Task: estimate the HSE result for Cr2(PO4)(P2O7) in Cc (remark: the magnetic order is undecided).
Answer: max. atomic moment 2.36 Bohr magnetons, Js 0.30 T and energy change from FM to the most stable non-FM ordering 1 meV per magnetic atom

Task: estimate the r²SCAN result for Ni9O10 in P-1.
Answer: max. atomic moment 1.58 Bohr magnetons, Js 0.00 T and energy change from FM to the most stable non-FM ordering -120 meV per magnetic atom

Q: What does r²SCAN give for HfVO4 in P2/c (remark: the magnetic order is undecided)?
A: The max. atomic moment is 0.76 Bohr magnetons, the Js is 0.00 T and the energy change from FM to the most stable non-FM ordering is -1 meV per magnetic atom.

Task: estimate the r2SCANh result for Pd15Cu4Cd in P4/mmm.
Answer: max. atomic moment 0.37 Bohr magnetons and Js 0.18 T